DFT results

DFT (r2SCAN) predicts that the (11-20) surface of PdAuNiSn2 in P3m1 (6.5 Å film) (remark: doubtful) has a density of states N(E) averaged over approximately EF ± 0.2 eV of 0.443 states/eV per atom.
N12 gives HfPd2Ag(110) surface in P4/mmm (slab thickness = 4.8 Å) a density of states N(E) averaged over approximately EF ± 0.2 eV of 0.458 states/eV per atom.
DFT-PBEsol predicts that the (110) surface of W3GeSi5 in I4mm (6.8 Å film) has a density of states N(E) averaged over approximately EF ± 0.2 eV of 0.667 states/eV per atom.
DFT (r2SCAN) gives a (100)-oriented film of SrPd2InSn (ca. 9 Å thick, in the ordered crystal's own setting, outermost Sn sites occupied by Pb) a density of states N(E) averaged over approximately EF ± 0.2 eV of 0.564 states/eV per atom.
DFT (r2SCAN) gives WIr2Al8(001) surface in Immm (slab thickness = 16.5 Å) a density of states N(E) averaged over approximately EF ± 0.2 eV of 0.334 states/eV per atom.
DFT-PBEsol gives the (111) surface of HoTl3 in Pm-3m (10.8 Å film) a density of states N(E) averaged over approximately EF ± 0.2 eV of 2.140 states/eV per atom and a highest spin magnetic moment among all atomic sites of 3.461 μ_B.
DFT (r2SCAN) predicts that a 2D form of HfSbSe4 in C2/m (2-layer) has a density of states N(E) averaged over approximately EF ± 0.2 eV of 0.321 states/eV per atom.
DFT-PBEsol gives the (110) surface of Zr4In2N in I41/amd (7.8 Å film) a density of states N(E) averaged over approximately EF ± 0.2 eV of 1.012 states/eV per atom.
vdW-DF-C09 gives La2ZnIrO6(010) surface in P21/c (slab thickness = 8.6 Å) a density of states N(E) averaged over approximately EF ± 0.2 eV of 0.433 states/eV per atom, a DOS spin polarization near EF of -68.38 % and a highest spin magnetic moment among all atomic sites of 0.552 μ_B.
HSE12s predicts that Ga-III in I4/mmm has a density of states N(E) averaged over approximately EF ± 0.2 eV of 0.320 states/eV per atom and an average vF of 19.43 10⁵ m/s.
DFT (r2SCAN) gives Sc5Ag4Al(110) surface in P4/mmm (slab thickness = 4.8 Å) a density of states N(E) averaged over approximately EF ± 0.2 eV of 1.133 states/eV per atom.
DFT (LDA) gives TaMo2 in P4/mmm a density of states N(E) averaged over approximately EF ± 0.2 eV of 0.481 states/eV per atom.
hybrid DFT (HSE06) predicts that TaMoO4(100) surface in Cmmm (slab thickness = 13.9 Å) has a density of states N(E) averaged over approximately EF ± 0.2 eV of 0.343 states/eV per atom.
vdW-DF3-opt2 predicts that Pt5Zn(101) surface in P4/mmm (slab thickness = 10.7 Å) (remark: doubtful) has a density of states N(E) averaged over approximately EF ± 0.2 eV of 1.198 states/eV per atom.
hybrid DFT (HSE06) predicts that Mo3CoNi2Si3 in Imm2 has a density of states N(E) averaged over approximately EF ± 0.2 eV of 0.439 states/eV per atom.
mBEEF predicts that pyrite-type RhO2(110) surface (slab thickness = 3.4 Å) has a density of states N(E) averaged over approximately EF ± 0.2 eV of 0.393 states/eV per atom.